mBJ predicts that In-site Cu (Cu_In) in rhombohedral In2O3 (25% Cu doping) has a net spin moment of the cell of 2 μB and a largest spin moment on one atom of 1.104 μB. LDA+SOC gives O-site P (P_O) (6-fold site) in cubic O8 Sr6 Zr1 (Fm-3m) (6.25% P doping) a net spin moment of the cell of 0.998 μB, a largest spin moment on one atom of 0.300 μB and a largest orbital moment on one atom, in size of 0.001 μB. HLE16 predicts that O-site P (P_O) (5-fold site) in orthorhombic CaTiO3 (on 1 of 24 sublattice sites) has a net spin moment of the cell of 0.999 μB and a largest spin moment on one atom of 0.437 μB. DFT (PBEsol) predicts that In substituting for Sn (site 1 of 3) in Sn3Ge11Si2 (P3m1) (1 in 9) (remark: doubtful) has a net spin moment of the cell of 0.161 μB and a largest spin moment on one atom of 0.015 μB. DFT (LDA) gives Ga-site Pb (Pb_Ga) in tetragonal Ga1 In3 N4 (P-4m2) (on 1 of 8 sublattice sites) (remark: doubtful: the moment doesn't fit the electron count, so bands are partly filled on this k-mesh) a net spin moment of the cell of 0.750 μB and a largest spin moment on one atom of 0.174 μB. PBEsol+SOC gives Cd-site Ti (Ti_Cd) in chalcopyrite CdSiP2 (on 1 of 10 sublattice sites) a net spin moment of the cell of 2 μB, a largest spin moment on one atom of 1.246 μB and a largest orbital moment on one atom, in size of 0.022 μB. TASK gives a neutral C-on-Cu antisite (C_Cu) in trigonal Cu2PtC6N8H6 (P-3m1) (simulation box of 69 atoms) a net spin moment of the cell of 0.996 μB and a largest spin moment on one atom of 0.540 μB. DFT (PBEsol) gives Ag substituting for Ca in CaLa2RuO6 (P21/c) (1 in 4) a net spin moment of the cell of 9 μB and a largest spin moment on one atom of 1.325 μB. OFR2 predicts that S-site As (As_S) (4-fold site) in monoclinic Mn1 S4 Sc2 (C2/m) (on 1 of 16 sublattice sites) has a net spin moment of the cell of 0.969 μB and a largest spin moment on one atom of 4.285 μB. TM gives Te-site Sn (Sn_Te) in 2H-WTe2 (on 1 of 16 sublattice sites) (remark: doubtful) a net spin moment of the cell of 0.203 μB and a largest spin moment on one atom of 0.025 μB. DFT (PBEsol) predicts that the neutral Os vacancy (V_Os) in cubic Nb1 Os1 Sb1 (F-43m) (simulation box of 24 atoms) (remark: doubtful) has a net spin moment of the cell of 0.409 μB and a largest spin moment on one atom of 0.065 μB. AM05 predicts that a neutral Mo vacancy in MoCuAl2 (P4/mmm) (32-atom cell) (remark: doubtful) has a net spin moment of the cell of 1.563 μB. r²SCAN+SOC predicts that the neutral Br vacancy (V_Br) in tetragonal Br1 Cs1 O4 (I4_1/amd) (simulation box of 24 atoms) (remark: doubtful: the run may have ended in a false, metastable or unconverged electronic or spin state) has a net spin moment of the cell of 3 μB and a largest spin moment on one atom of 0.627 μB. DFT (LDA) gives Li-site Zn (Zn_Li) in hexagonal Ba2 Cu1 Li1 P2 (P-6m2) (on 1 of 4 sublattice sites) (remark: doubtful) a net spin moment of the cell of 0.257 μB and a largest spin moment on one atom of 0.012 μB. N12 predicts that Pt-site Ag (Ag_Pt) in rhombohedral N2 O2 Pt1 (R-3m) (on 1 of 7 sublattice sites) has a net spin moment of the cell of 3.003 μB and a largest spin moment on one atom of 0.585 μB. DFT (LDA) predicts that Zr-site Ta (Ta_Zr) (site 2 of 4) in trigonal S7 Se1 Zr4 (P3m1) (on 1 of 12 sublattice sites) (remark: doubtful) has a net spin moment of the cell of 0.000 μB and a largest spin moment on one atom of 0.000 μB. DFT (PBEsol) gives Mg substituting for Na in Rb2NaInF6 (Fm-3m) (1 in 4) (remark: doubtful) a net spin moment of the cell of 0.379 μB and a largest spin moment on one atom of 0.020 μB. DD-PBE0 gives a neutral In-on-P antisite (next to 1 Al and 3 In) in InAl3P3As (R3m) (32-atom cell) (remark: doubtful) a net spin moment of the cell of 0.500 μB and a largest spin moment on one atom of 0.087 μB. DFT (r2SCAN) gives a neutral Cr vacancy in Cs2NaCrF6 (Fm-3m) (40-atom cell) a net spin moment of the cell of 6 μB and a largest spin moment on one atom of 1.868 μB. hybrid DFT (HSE06) gives Sb substituting for Mg in Ca2MgS3 (P-3m1) (1 in 4) (remark: doubtful) a net spin moment of the cell of 0.500 μB and a largest spin moment on one atom of 0.213 μB. DFT (LDA) gives I substituting for Br (site 1 of 2) in Na2PbMnBr6 (R3) (1 in 18) a net spin moment of the cell of 15 μB and a largest spin moment on one atom of 4.772 μB. OFR2 gives S-site Ga (Ga_S) (site 3 of 8) in monoclinic As1 S2 (P2_1) (on 1 of 16 sublattice sites) a net spin moment of the cell of 1 μB and a largest spin moment on one atom of 0.112 μB. DFT (PBEsol) predicts that Al-site W (W_Al) (next to 1 N) in rhombohedral Al6 C3 N2 (R-3m) (on 1 of 24 sublattice sites) (remark: doubtful) has a net spin moment of the cell of 0.245 μB and a largest spin moment on one atom of 0.028 μB. DFT (PBEsol) gives the neutral H vacancy (V_H) in monoclinic H2 Mn1 O5 Se1 (C2/c) (simulation box of 36 atoms) (remark: not the ground state) a net spin moment of the cell of 19 μB and a largest spin moment on one atom of 4.175 μB. r²SCAN+D3(BJ)-ATM predicts that a neutral Zr interstitial (Zr_i) in tetragonal N2 O1 Zr2 (I4/mmm) (simulation box of 25 atoms) (remark: doubtful: the moment doesn't fit the electron count, so bands are partly filled on this k-mesh) has a net spin moment of the cell of 1.39 μB and a largest spin moment on one atom of 0.413 μB. r²SCAN+D3(BJ)-ATM gives I-site Cl (Cl_I) (next to 3 Mg) in triclinic I6 Mg2 V1 (P-1) (on 1 of 24 sublattice sites) a net spin moment of the cell of 12 μB and a largest spin moment on one atom of 2.791 μB. LDA+U gives N substituting for O in UO2F2 (R-3m) (1 in 14) a net spin moment of the cell of 1 μB and a largest spin moment on one atom of 0.370 μB. r²SCAN+rVV10 predicts that Mo-site Bi (Bi_Mo) in rhombohedral Mo1 S2 Te2 W1 (R3m) (on 1 of 4 sublattice sites) (remark: doubtful: the moment doesn't fit the electron count, so bands are partly filled on this k-mesh) has a net spin moment of the cell of 0.556 μB and a largest spin moment on one atom of 0.084 μB. r²SCAN+rVV10 predicts that Mo substituting for Ga (4-fold site) in alpha-Ga4GeO8 (C2/m) (12.5% Mo) (remark: doubtful: the cells may differ in a second way, such as a distortion that only some of them made, so their differences needn't come from the stated change) has a net spin moment of the cell of 2.958 μB and a largest spin moment on one atom of 1.757 μB. PBEsol+D3(BJ) predicts that a neutral N vacancy in CuH3NCl (I213) (48-atom cell) has a net spin moment of the cell of 0.999 μB and a largest spin moment on one atom of 0.163 μB. vdW-DF2 predicts that Ga-site Pb (Pb_Ga) (site 4 of 4) in rhombohedral B1 Ga4 N1 P4 (R3m) (on 1 of 12 sublattice sites) (remark: doubtful: the moment doesn't fit the electron count, so bands are partly filled on this k-mesh) has a net spin moment of the cell of 0.751 μB and a largest spin moment on one atom of 0.155 μB. WC gives Si-site B (B_Si) in monoclinic Mg1 O4 Si1 Zn1 (C2/m) (on 1 of 4 sublattice sites) a net spin moment of the cell of 1 μB and a largest spin moment on one atom of 0.276 μB.